1. bixbyite dysprosia, selenium substitutional on oxygen (Se_O): HSE06 distance between Se and its nearest neighbor Dy in the 0 charge state 2.55 Å, selenium displacement from the lattice site in the 0 charge state 0.54 Å, distance between Se and its nearest neighbor Dy in the -1 charge state 2.55 Å, selenium displacement from the lattice site in the -1 charge state 0.53 Å